Computed values

## freestanding (-111)-oriented monoclinic HfO₂ (P21/c) thin film with a thickness of 5 cation layers, with 1 HCl taken up on each face per 44 Å² cell
r2SCAN+rVV10 results
remark: not checked against measurements
vertical distance from cation layer 1 to cation layer 2, counted from the surface and averaged over the upper and lower faces: 3.118 Å
vertical distance from cation layer 2 to cation layer 3, counted from the surface and averaged over the upper and lower faces: 3.136 Å